{"formula": "GeScSbSe4", "case": "ultrathin sheet", "xc": "LDA (VWN)", "computed band gap [eV]": 0.7}
{"formula": "ordered LiNb0.5Ta0.5O3", "sg": "R3, rhombohedral", "xc": "HSE06@PBE", "computed band gap [eV]": 6.0}
{"formula": "Sc5InN6", "sg": "Cmmm, orthorhombic", "case": "+4.5% shear strain between [100] and [001]", "xc": "PW91", "computed band gap [eV]": 0.3}
{"formula": "ordered Ba0.5Sr0.5FCl", "sg": "Imma, orthorhombic", "case": "+1.5% uniaxial strain along [001]", "xc": "HSE06@PBE", "computed band gap [eV]": 7.1}
{"formula": "MgCu2TiO4", "sg": "C2/m, monoclinic", "case": "+3% biaxial strain in the (100) plane", "xc": "GLLB-SC", "computed band gap [eV]": 2.7}
{"formula": "chalcopyrite copper indium diselenide", "sg": "I-42d, tetragonal", "case": "-0.75% biaxial strain in the (001) plane", "xc": "r2SCAN", "remark": "doubtful: so small a gap may close between the k-points", "computed band gap [eV]": 0.0, "lab value": "unstrained CuInSe2 (chalcopyrite, I-42d): band gap = 0.98 eV"}
{"formula": "PtNi3Ga4", "sg": "Cmmm, orthorhombic", "xc": "PBEsol", "computed band gap [eV]": 0.0}
{"formula": "zirconium nitride fluoride", "sg": "F-43m, cubic", "xc": "LDA", "computed band gap [eV]": 3.1}
{"formula": "CoAgGe2", "sg": "Pmn2_1, orthorhombic", "case": "at 1.5 GPa", "xc": "LDA", "computed band gap [eV]": 0.0}
{"formula": "LaMg2", "sg": "P6_3/mmc, hexagonal", "case": "on the lattice of CaMg2", "xc": "PBEsol", "computed band gap [eV]": 0.0, "lab value": "unstrained LaMg2 (C15, Fd-3m): band gap = 0 eV (a metal, no gap)"}
{"formula": "ordered In0.25Ga0.75S", "sg": "P3m1, trigonal", "case": "-1.5% uniaxial strain along [1-100]", "xc": "HSE06@PBE", "computed band gap [eV]": 2.1}
{"formula": "FeAsCl", "sg": "Pmn21", "case": "at 7.5 GPa", "xc": "PBE", "computed band gap [eV]": 0.5}